Calculated properties

MgCuPtZn3 (Amm2) | OFR2 (remark: doubtful: it includes the strain energy of another functional's geometry) | ΔE_mix vs. P6/mmm MgPt2Zn3 and P6/mmm MgCu2Zn3 -24.11 meV per atom